Calculated properties

With r2SCAN meta-GGA, we obtain for Au on Ga's site at the Ga core of the Lomer edge dislocation in gallium(III) arsenide [#216] (Burgers vector 1/2⟨110⟩, line along ⟨110⟩, glide plane (001), core structure: 5/7 ring, one defect per 16.0 Å of line) (remark: the crystal between the cell's cores is strongly sheared) a distance from Au to its nearest atom (at the core, charge -1) of 2.48 Å, a Löwdin charge of Au (at the core, charge -1) of 0.64 e, a Hirshfeld moment of Au (at the core, charge -1) of 0.18 μB, a distance of its best site from the core's centre (charge -1) of 8.9 Å and an excess Voronoi volume of its best site in the clean core (charge -1) of 1.5 %. With r2SCAN meta-GGA, we obtain for Au on Ge's site at the 90° Shockley partial in Ge [Fd-3m] (Burgers vector 1/6⟨112⟩, line along ⟨110⟩, glide plane (111), core structure: glide set, with the double-period reconstruction, one defect per 16.1 Å of line) a distance from Au to its nearest atom (in the bulk, charge -1) of 2.45 Å and a Löwdin charge of Au (in the bulk, charge -1) of 0.72 e.